First-principles data

We ran DFT-r2SCAN on Hf at the bcc Mo Σ11 (332)[11̄0] symmetric tilt boundary (substituting for Mo 3.8 Å from the boundary plane, one solute atom per 0.93 nm²) (remark: this method missed its lab check) and found that its energy change on moving the solute from a substitutional site in bulk Mo to the segregation site is 0.04 eV.